Simulation summary

| compound | symmetry | method | result |
|---|---|---|---|
| K₂Li₂HfSe₄ | C2/m | DFT (r2SCAN) | electron mass parallel to the b-axis 0.22 m0; effective mass of electrons along the crystallographic c axis 0.86 m0 |
| Ba₄Nd₂Cd₃Se₁₀ | Cmc2₁ | r²SCAN+rVV10 | a-axis electron effective mass 0.29 m0; effective mass of electrons along the crystallographic c axis 0.51 m0; electron mass parallel to the b-axis 1.3 m0 |
| RbFe₂Cl₆ | C2 | r²SCAN+U+rVV10 | effective mass of electrons along the crystallographic c axis 3.8 m0 |
| ZnSnWO6 | P-31c | DFT (r2SCAN) | in-plane (ab) electron effective mass 1.8 m0; effective mass of electrons along the crystallographic c axis 1.0 m0 |